Computed values

Mn3CoSi4 in R3, (11-20) surface, slab: large by BEEF-vdW, on RPBE's structures → adsorption energy of N by BEEF-vdW -0.34 eV, adsorption energy of O by BEEF-vdW -0.98 eV, adsorption energy of N less that of O by BEEF-vdW 0.64 eV